DFT results

Crystal	System	Theory	Remark	Segregation-induced change in GB specific resistance [fΩ m²]	RA product [fΩ m²]	Average electron reflection coefficient [%]	Landauer conductance per unit area [×10¹⁵ S/m²]
Ag at the Σ3 (112)[1-10] symmetric tilt grain boundary in fcc Cu	substituting for Cu, 3.19 solute atoms per nm²	LAK + Landauer transport	the same calculation in r2SCAN missed its lab check on pure metals' clean boundaries; may not be converged	0.043	0.152	14.6	0.9611